DFT results

formula  symmetry  functional  result
TiFe2Co3  Cmmm  r²SCAN  average Bader volume per Ti atom 9.3 Å^3; average Bader volume per Fe atom 11.5 Å^3; average Bader volume per Co atom 13.4 Å^3
Mn4MoV  C2  r²SCAN  D(E_F) 0.76 per eV per atom
ErIrGa  Pnma  r²SCAN  bulk modulus K 140 GPa
α-Lu2Si2O7  -  r²SCAN  energy separation between the two highest valence bands 0.09 eV
AgS2O6F2  P2_1/c  r²SCAN shifted to the HSE06 gap  index of refraction for 589 nm light polarized perpendicular to the bc-plane 1.83; refractive index along the b axis at 589 nm 2.02; n (E ∥ c, λ = 589 nm) 2.12
CaLa2BiO6  R3  r²SCAN  VB1–VB2 splitting in the spin channel of the VBM 1.35 eV
In4Au3  C2/m  r²SCAN  number of electrons in occupied 5d states per Au atom 9.6; barycentre of the filled part of the Au 5d band referenced to the Fermi energy -5.08 eV; number of electrons in occupied 5s states per In atom 1.3; barycentre of the filled part of the In 5s band referenced to the Fermi energy -5.33 eV; number of electrons in occupied 5p states per In atom 2.0; barycentre of the filled part of the In 5p band referenced to the Fermi energy -3.48 eV
LiRaFeF6  P312  r²SCAN+U  spacing of the two lowest conduction bands in the spin channel of the CBM 0.00 eV; hole effective mass m_p* 10 m_0; hole DOS effective mass 12 m_0; effective valence band density of states (300 K) 9.9e+20 per cm³; VB1–VB2 splitting in the spin channel of the VBM 0.00 eV